Compound; Space group; System; Theory; Remark; Result
surface step TiBr4* + SiH3* → TiBr3* + SiH3Br* at the (131) surface of C54-phase TiSi2 with mixed Si/Ti termination (axes a < b < c); -; -; optB88-vdW//rev-vdW-DF2; "the same calculation in rev-vdW-DF2 missed its lab check; a lower path, on which other bonds change too, may exist"; activation barrier from the separately adsorbed reactants 0.92 eV
bare Cu(100) surface; -; ordered monolayer of C6H6O (R-OH → RO* + ½ H2, R = phenyl), 2-molecule cell, 4.51 molecules/nm²; BEEF-vdW on rev-vdW-DF2 geometries; not checked against measurements; "reaction energy per molecule (from the uncoated surface and the gas, negative if favourable) -0.37 eV; work function of the uncoated surface 4.73 eV"
a shorted capacitor of wurtzite Zn0.67Mg0.33O (0001) between Ta-ended TaC(111) electrodes; -; 8 cation planes thick, ordered alloy with zigzag chains of the rarer cation, rock-salt TaC strained to fit the film, single domain, at the interface that the polarization points toward; r2SCAN+rVV10; "not checked against measurements; an interface reacted"; "distance from the film's outermost cations to the electrode's first plane 2.26 Å; buckling of the electrode's first plane 0.01 Å; Bader charge of the nearer half of the electrode 2.02 e/nm²; mean Bader charge of the film's outermost O -1.41 e; greatest height of the film's O beyond its outermost cations -0.64 Å"
isolated Mg adatom on the bare TiC(100) surface; -; -; transition-state theory on RPBE with r2SCAN+rVV10's prefactor; the same calculation in r2SCAN+rVV10 missed its lab check on barriers; "rate per path of hopping in the easiest direction (25 °C) 6.4e+08 s⁻¹; rate per path of hopping in the easiest direction (100 °C) 3.1e+09 s⁻¹; rate per path of hopping in the easiest direction (250 °C) 1.9e+10 s⁻¹; rate per path of hopping in the easiest direction (400 °C) 5.2e+10 s⁻¹"
(111) BaF2; -; reaction Ba* + 2 F* + 2 PMe3(g) → Ba vacancy + BaF2(PMe3)2(g) at a top Ba atom (originally bonded to 7 F), 1.48 nm² slab cell; rev-vdW-DF2//r2SCAN+rVV10; not checked against measurements; overall reaction energy per atom removed 4.43 eV
reactant complex of the gas-phase oxidative addition Rh(C2H4)2(acac) + PH3 → RhH(C2H4)2(acac)(PH2); -; "singlet; acac: acetylacetonate"; PBE0-D3(BJ)//ωB97X-D3(BJ); not checked against measurements; enthalpy at 298 K relative to the separated reactants -49.9 kJ/mol
diamond cubic Si; Fd-3m; Au on Si's site next to interstitial Na, charge +1, spin 1/2, about Cs symmetry, nucleus: Si with 4 Si at 2.33 to 2.36 Å, 2.33 Å from the atom with the most spin, mean of 2 alike; HSE06; the ground state is unsure; "net spin on the atom (in its Voronoi cell) 0.034 electrons; net s spin on the atom (in its PAW sphere) 0.001 electrons; net p spin on the atom (in its PAW sphere) 0.010 electrons; net d spin on the atom (in its PAW sphere) 0.003 electrons"
AlH(CH3) on Al/Rh-terminated RhAl(110) with 5.9 preadsorbed Cl atoms/nm²; -; slab cell with a surface area of 1.01 nm²; optB88-vdW//rev-vdW-DF2; "the same calculation in rev-vdW-DF2 missed its lab check on clean surfaces; a bond is so stretched that an adsorbate may be little more than its pieces"; change in adsorption energy from the clean surface (positive if weaker) -0.07 eV
interstitial hydrogen in amorphous indium tungsten oxide (In:W = 5:1); -; 165-atom model no. 6; HSE06; "a learned potential made the glass; not checked against measurements; the RPA puts such levels lower in energy"; "transition level below conduction band (+1/-1, between each charge's most stable site, counting only the hydride at -1) -0.73 eV; transition level below conduction band (+1/-1, between each charge's most stable site) -0.39 eV"
interstitial O in amorphous Ga-Zn oxide (Ga:Zn = 1:1); -; mean over 3 sites with 1 Ga + 2 Zn around the defect's anion, Fermi level at the conduction band minimum, against ½O2; HSE06; "a learned potential made the glass; not checked against measurements, and a related check on crystals missed"; formation energy (charge -2) -1.77 eV
gaseous SnH2(NCMe); -; name: (acetonitrile)dihydridotin; binary-encounter-Bethe (BEB) theory on G0W0 levels//ωB97X-D3(BJ); not checked against measurements; "total electron-impact ionization cross section at 50 eV 12.3 Å²; total electron-impact ionization cross section at 70 eV 12.4 Å²; total electron-impact ionization cross section at 100 eV 11.5 Å²; total electron-impact ionization cross section at 200 eV 8.68 Å²; total electron-impact ionization cross section at 500 eV 4.91 Å²; total electron-impact ionization cross section at 1000 eV 2.93 Å²"
hydroxylated (-111) face of monoclinic-phase HfO2 bearing 2.3 terminal and 2.3 bridging OH groups per square nanometer; -; "surface Hf atom (bonded to 6 O and H, and to C of the adsorbate; 1.8 Å below the adsorbate-free surface's top heavy atom) beside intact adsorbed BMe3, surface concentration Γ = 0.76 nm⁻²"; r2SCAN ΔSCF on r2SCAN+rVV10 geometries; "its lab check passed, but had no case like this; less sure for a transition metal in a compound"; "core-level Hf 4f7/2 binding-energy shift (relative to the substrate's own line) 0.18 eV; initial-state part of the Hf 4f7/2 shift (relative to the substrate's own line) 0.14 eV; final-state (screening) part of the Hf 4f7/2 shift (relative to the substrate's own line) 0.04 eV"
tetragonal strontium titanate; -; Au incorporated on the Ti sublattice (AuTi), total magnetic moment 1 μB for q = -2 and 0 μB for q = -3; HSE06 + one-dimensional multiphonon theory; "one charge is never the lowest (negative U); one vibration describes it poorly; depends on the cell's size; may include a distortion of the host itself; other routes probably dominate; depends on where the coupling is taken; such values missed their lab check badly, and real capture can be far faster"; "direct multiphonon capture cross-section at 300 K (hole capture at charge -3) 2.7e-16 cm²; direct multiphonon capture cross-section at 150 K (hole capture at charge -3) 3.1e-16 cm²; direct multiphonon capture cross-section at 450 K (hole capture at charge -3) 3.4e-16 cm²; direct multiphonon capture coefficient at 300 K (hole capture at charge -3) 1.8e-09 cm³/s; activation energy of the capture cross-section near 300 K (hole capture at charge -3) 0.01 eV"
the gas-phase silylation GeH4 + SiHCl3 → GeH3SiCl3 + H2; -; -; transition-state theory with Eckart tunneling on PW6B95-D3(BJ)//ωB97X-D3(BJ); not checked against measurements; "log10 of the rate constant in cm³ molecule⁻¹ s⁻¹ (100 °C, high-pressure limit) -50.0; log10 of the rate constant in cm³ molecule⁻¹ s⁻¹ (200 °C, high-pressure limit) -42.4; log10 of the rate constant in cm³ molecule⁻¹ s⁻¹ (300 °C, high-pressure limit) -37.3; log10 of the rate constant in cm³ molecule⁻¹ s⁻¹ (400 °C, high-pressure limit) -33.7"
CoAl; Pm-3m; in biaxial tension in (111), equal strains in the plane, free along its normal; PBEsol; -; "mean in-plane true stress (at 0.8% biaxial strain) 3.44 GPa; mean in-plane true stress (at 2% biaxial strain) 8.21 GPa; mean in-plane true stress (at 4% biaxial strain) 15.1 GPa; mean in-plane true stress (at 6% biaxial strain) 20.7 GPa; mean in-plane true stress (at 8% biaxial strain) 25.3 GPa; mean in-plane true stress (at 10% biaxial strain) 28.8 GPa"
gas-phase ion-pair formation e⁻ + Sc(NH2)(NEtMe)2 → Sc(NH2)(NEtMe)⁻ + NEtMe⁺ (rearranged) + e⁻; -; -; ωB97M-V//ωB97X-D3(BJ); not checked against measurements; thermochemical threshold energy at 0 K 8.32 eV
a-Ga-Zn-O (cation ratio Ga:Zn = 1:2); -; "O atom (bonded to 2 Ga and 1 Zn; 2.67 Å from the defect) at interstitial H (charge -1; as a hydroxyl; nearest metals Ga at 2.4 Å, Ga at 2.6 Å, Zn at 2.6 Å, Zn at 2.8 Å and Zn at 3.0 Å)"; LAK on r2SCAN geometries; "such values missed their lab check; a learned potential made the glass; metals trap two of the electrons, and in HSE06 such forms are almost never as stable as charge +1; the sign means little, as η is near 1"; quadrupole coupling C_Q of ¹⁷O -4.66 MHz
a-InGaZnO (In:Ga:Zn = 1:1:4); -; "O atom (bonded to 1 In, 1 Ga and 2 Zn; 3.53 Å from the defect) at interstitial H (charge -1; as H on metal; nearest metals Zn at 1.6 Å, Zn at 1.7 Å, Ga at 3.0 Å, Ga at 3.1 Å and Zn at 3.6 Å)"; r2SCAN; "such values missed their lab check; a learned potential made the glass; usually not the lowest form at this charge"; "quadrupole coupling C_Q of ¹⁷O 3.49 MHz; field-gradient asymmetry η 0.28"
NH3 on η2-CuAl(001), Al/Cu termination, axes chosen so that b < c < a; -; -; detailed balance with unit sticking on r2SCAN+rVV10//rev-vdW-DF2; the same calculation in rev-vdW-DF2 missed its lab check on binding energies; "log10 of the desorption rate constant in s⁻¹ (200 °C) 3.2; log10 of the desorption rate constant in s⁻¹ (300 °C) 5.3; log10 of the desorption rate constant in s⁻¹ (400 °C) 6.7"
SiO2(101) surface in the α-cristobalite phase with a silanol number of 4.9 OH/nm² (single silanols); -; etch step (*O)SiF2(CH3) + HF(g) + NH3(g) → *OH + NH3(g) + SiF3(CH3)(g) (HF breaking the last Si-O back bond, with NH3 as the proton's relay), A_cell = 1.63 nm²; HSE06-D3(BJ)//r2SCAN+rVV10 with a CCSD(T) cluster correction; not checked against measurements; "reaction energy (from the separated reactants to the separated products) 0.09 eV; reaction energy (from the separated reactants to the adsorbed products, before desorption) -0.98 eV; desorption energy of both gaseous products 1.07 eV"
orthorhombic Cu3Sn; Pmmn; D0a, axes ordered b < c < a, shear system (001)[010] with the remaining five stress components relaxed; r2SCAN; this method missed its lab check; "ideal shear strength (first peak of the true stress) 5.54 GPa; ratio of the ideal strength to the shear modulus 0.096"
fully NH-covered TiN(111), with NH on the N sites that continue the bulk lattice; -; "C atom (in C4H10AlO; bonded to 3 H and C; one of 2 alike) of the adsorbed product of the step N-H* + AlMe2(OiPr) → N-AlMe(OiPr)* + CH4, surface concentration Γ = 1.08 nm⁻²"; r2SCAN ΔSCF on r2SCAN+rVV10 geometries; "its lab check passed, but had no case like this; an idealized termination; the product may have lower forms; the hole is probably overscreened in this small cell"; core-level C 1s binding energy (from the Fermi level, calibrated to one measured line) 286.02 eV
AlSb (F-43m) with a substitutional carbon concentration of 1.1×10²¹ cm⁻³ (6.25% of the antimony sublattice); -; non-SOC calculation, ordered array of charge-neutral dopants, undoped r2SCAN+rVV10 cell parameters; TASK on r2SCAN geometries; the same calculation in HSE06 missed its lab check; "optical effective mass (undoped host with as many holes in rigid bands) 0.435 m_e; unscreened plasma energy (undoped host with as many holes in rigid bands) 1.84 eV"
cubic tungsten mononitride; Pm-3m; Pt incorporated on the N sublattice (PtN); r2SCAN; not checked against measurements; solution energy (against bulk Pt and N2) 4.23 eV
β-Si3N4(0001) with 6.0 Cl and 6.0 NH per nm²; -; etch step (*N)2(*NH)SiCl + HF(g) + HF(g) → (*N)(*NH)SiClF + *NH + HF(g) (HF breaking the Si-N back bond (to *N), with a second HF as the proton's relay), 1.50 nm² cell; HSE06-D3(BJ)//r2SCAN+rVV10; "r2SCAN+rVV10 missed its lab check on barriers; a higher saddle may lie on the way; the saddle covers only a later part of the step; the saddle covers only part of the step"; reverse barrier (from the adsorbed products) 1.52 eV
clean Ru(0001) surface; -; band of the W-F stretch of F bonded to Ru and W (2 modes per cell) at the reacting site after the step WF4* → WF3* + F* (earlier: WF6 dissociates at its bond to F, then the fragment gives F to the face), 1.0 nm² per periodic cell; r2SCAN+rVV10; the product may have lower forms; "mean length of the stretching bonds 1.956 Å; Cartesian force constant between the bond's two atoms (along the bond) 13.3 eV/Å²"
transition state 2 in the aqueous-phase scission of the Ge-Ge bond of GeH2(GeH3)-GeH3, a cluster model of Ge, by the OH⁻ anion; -; "4 further explicit waters, etchant at 1 mol/L, direct path with no adduct; at this point: H transfer"; B3LYP-D4/C-PCM; -; "Ge-Ge distance (bond to the leaving group) 4.206 Å; magnitude of the imaginary frequency 1319 cm-1"
bare (101) surface of anatase TiO2; -; "C atom (in CH3Al; bonded to 3 H and Al) of the adsorbed product of the step AlMe2* → AlMe* + Me* (earlier: AlMe3 monomer dissociates at its bond to Me), surface concentration Γ = 0.86 nm⁻²"; r2SCAN ΔSCF on r2SCAN+rVV10 geometries; "not checked against measurements; the product may have lower forms"; "core-level C 1s binding-energy shift (relative to C bonded to 3 H and Al in gaseous AlMe3) -0.52 eV; initial-state part of the C 1s shift (relative to C bonded to 3 H and Al in gaseous AlMe3) 0.81 eV; final-state (screening) part of the C 1s shift (relative to C bonded to 3 H and Al in gaseous AlMe3) -1.33 eV"
the reaction SiF* → F* + Si* on Ir(100); -; -; rev-vdW-DF2; not checked against measurements; reaction energy (each species adsorbed separately) 1.69 eV
ordered Hf0.5Zr0.5O2; Pc; Sc–Ta defect pair (ScHf–TaHf), polar orthorhombic phase, Hf and Zr in alternate (001) planes, charge -1, spin 1/2, about C1 symmetry, nucleus: Hf with 7 O at 2.04 to 2.27 Å, 3.79 Å from the atom with the most spin; HSE06; "hardly checked against measurements for such a metal; the isotropic part lacks core polarization"; "isotropic ¹⁷⁷Hf hyperfine coupling a 2.19 MHz; axial ¹⁷⁷Hf hyperfine coupling b (A∥ = a + 2b) 0.34 MHz"
bare Ti(0001) surface; -; ordered monolayer of the amine C8H19N (R-NH2 → RNH2*, R = octyl), 1-molecule cell, 4.49 molecules/nm²; r2SCAN+rVV10 on rev-vdW-DF2 geometries; "this kind of calculation missed its lab check; r2SCAN+rVV10's magnetism here may be an artefact; such changes were mostly too negative; without spin, though the layer may be magnetic"; change in work function on coating -2.95 eV
Mo at the Σ5 (310)[001] symmetric tilt grain boundary in bcc W; -; one solute atom per 0.79 nm²; RPBE; the same calculation in r2SCAN missed its lab check; segregation energy from a substitutional site in bulk W (negative if bound) (most stable site) -0.10 eV